ordered Ga0.5Al0.5P (space group R-3m, #166), (11-20) face, slab thickness = 7.7 Å by r2SCAN+rVV10 -> surface energy σ 1.13 J m-2
CaGePt2Si (space group P4/nmm, #129), (1 0 0) face, slab thickness = 10.6 Å by r2SCAN -> WF 4.14 eV
CrFe4Rh (space group F-43m), neutral Cr-on-Fe antisite, 24-atom cell, from the pure elements by r2SCAN (remark: doubtful) -> E_f -0.23 eV
Cl4Cu3Li (space group I-42m, #121) by GFN1-xTB (tight binding) -> compression modulus 48 GPa